Simulation summary

Ta2MoCrN4 (P-6m2), Cu substituting for Cr, 1 in 4 by r2SCAN → lattice parameter along the a axis 2.902 Å, lattice parameter c 11.25 Å, average distance from the dopant site to its 6 nearest neighbors 2.228 Å, change in cell volume per atom 3.705 %
D022 TaAl3 (I4/mmm), Zr substituting for Ta, 11.1% Zr by r2SCAN → lattice parameter along the a axis 3.845 Å, lattice parameter c 8.558 Å, average distance from the dopant site to its 12 nearest neighbors 2.846 Å, change in cell volume per atom 1.146 %